Simulation summary

compound	symmetry	system	method	mean outward relaxation of the nearest neighbours around the defect [Å]	largest displacement of a host atom [Å]
Hf5TiN5	C2/m	neutral nitrogen-site vacancy (site 1 of 3), 33-atom supercell	r²SCAN	0.044	0.069
CdZn3S2Te2	P3m1	neutral Zn vacancy (next to 4 Te), 32-atom cell	r²SCAN	-0.174	0.200
Y3RhPd2In2Sn	Cm	neutral Y vacancy (site 2 of 2), 27-atom cell	r²SCAN	-0.057	0.364
Y6NiSn2	P-62m	neutral nickel-on-tin antisite defect, 27-atom supercell	GGA-PBEsol	-0.095	0.321
Hf5NiSb3	P6_3/mcm	neutral nickel-site vacancy, 36-atom supercell	r²SCAN	-0.032	0.138
WMoO4	P-6m2	neutral oxygen-site vacancy (next to 3 Mo), 24-atom simulation cell, +2% equibiaxial strain parallel to (0001)	rev-vdW-DF2	0.000	0.055
La2Pd3AuSb4	P-4m2	neutral antimony-site vacancy (site 1 of 3), 30-atom supercell	r²SCAN	-0.033	0.147
CaPd4Al6	P-6m2	neutral Al vacancy (12-fold site), 33-atom cell	r²SCAN	-0.012	0.077
MgZnO2	P6_3mc	neutral zinc-site vacancy, 32-atom supercell	r²SCAN	0.204	0.237
Y3WO7	C222_1	neutral yttrium-on-tungsten antisite defect, 44-atom supercell	r²SCAN	0.234	0.423
Ag2Cu2Al	P3m1	neutral silver-site vacancy (next to 6 Ag and 6 Cu), 40-atom supercell	r²SCAN	-0.028	0.062
Co6Ga5Ge	Cmmm	neutral cobalt-site vacancy (next to 6 Co, 6 Ga and 2 Ge), 36-atom supercell	r²SCAN	-0.019	0.080
Y8GeSe3S3	R-3m	neutral S vacancy, 30-atom cell	r²SCAN	0.004	0.035
Zn3GeSb4	I-42m	neutral germanium-on-zinc antisite defect (site 1 of 2), 32-atom supercell	r²SCAN	0.061	0.068
Mn3TeO8	P2	neutral manganese-site vacancy (site 3 of 3), 24-atom supercell	r²SCAN	0.151	0.185
Zr5Pb3Sb	P6_3/mcm	neutral zirconium-site vacancy (7-fold site), 36-atom supercell	r²SCAN	-0.088	0.157
Ti5Co6Cu	C2/m	neutral Co vacancy (14-fold site), 24-atom cell	r²SCAN	-0.009	0.184
SnGe4Si	Pm	neutral tin-site vacancy (next to 4 Ge), 24-atom supercell	r²SCAN	-0.170	0.574
KAsSeO6	P312	neutral oxygen-site vacancy, 27-atom supercell	r²SCAN	0.158	0.538
LaCuGa	P31m	neutral Ga vacancy, 27-atom cell	r²SCAN	0.154	0.286
LaTa2Ir2	I4/mmm	neutral iridium-on-tantalum antisite defect, 25-atom supercell	r²SCAN	0.197	0.200
Zr2Pt3Se10	P-3m1	neutral zirconium-site vacancy, 45-atom supercell	r2SCAN+D3(BJ)	-0.036	0.406
SrYAgSe3	C2/m	neutral selenium-on-silver antisite defect, 36-atom supercell	r²SCAN	0.196	1.120
Co2Ag3Cu2	Cm	neutral cobalt-site vacancy (next to 5 Ag, 2 Co and 5 Cu), 35-atom supercell	GGA-PBEsol	-0.003	0.211